DFT results

cyclo[CCCH2CH2CH(O)CCHCH2] adsorbed on Ir(211) by rev-vdW-DF2 => shortest bond from adsorbate O to surface Ir 1.96 Å, shortest bond from adsorbate C to surface Ir 2.05 Å, O-C bond length within the adsorbate 1.44 Å, longest C-C bond length within the adsorbate 1.56 Å